RPBE ΔSCF on r2SCAN+rVV10 geometries predicts that a surface Mo atom (bonded to 10 Mo, and to Si of the adsorbate; 0.1 Å above the adsorbate-free surface's top heavy atom) beside the adsorbed product of the step SiH3(NiPr2) → SiH3* + NiPr2* on bare Mo(110) (coverage 0.89 per nm²) (remark: its lab check passed, but had no case like this; the product may have lower forms) has a core-level Mo 3d5/2 binding energy (from the Fermi level, calibrated to one measured line) of 227.65 eV and a core-level Mo 3d5/2 binding-energy shift (relative to the substrate's own line) of -0.24 eV.